Calculated properties

| crystal | symmetry | case | method | result |
|---|---|---|---|---|
| monoclinic Cs2RbFe2GaO6 | P2_1, #4 | - | DFT (r2SCAN) | density 4.88 g/cm³; energy above competing phases 14 meV/atom; cohesive energy 4.46 eV/atom |
| triclinic InRhVO6 | P-1, #2 | - | DFT (r2SCAN) | density 6.21 g/cm³; energy above competing phases 65 meV/atom; cohesive energy 5.06 eV/atom; states at Fermi level 0.13 per eV per atom |
| orthorhombic TiRu2P3 | Pnma, #62 | - | r2SCAN+rVV10 | density 6.68 g/cm³; energy above competing phases 83 meV/atom; cohesive energy 5.65 eV/atom; states at Fermi level 0.47 per eV per atom |
| tetragonal HfSnGeO6 | P4_2nm, #102 | NM calculation | r2SCAN+U+rVV10 | density 7.66 g/cm³ |
| Al2Te5 | C2/m | - | r2SCAN+rVV10 | density 5.05 g/cm³; energy above competing phases -8 meV/atom; cohesive energy 3.24 eV/atom |
| monoclinic Zn2SnSiN4 | Pc, #7 | - | r2SCAN+rVV10 | density 5.92 g/cm³; energy above competing phases 11 meV/atom; cohesive energy 4.43 eV/atom |
| monoclinic Tc5RuSb | P2_1/m, #11 | - | DFT (r2SCAN) | density 10.77 g/cm³; energy above competing phases 79 meV/atom; cohesive energy 5.73 eV/atom; states at Fermi level 0.81 per eV per atom |
| hexagonal TiFe2GaC2 | P6_3/mmc, #194 | - | DFT (r2SCAN) | density 6.66 g/cm³; cohesive energy 5.58 eV/atom; states at Fermi level 0.324 per eV per atom |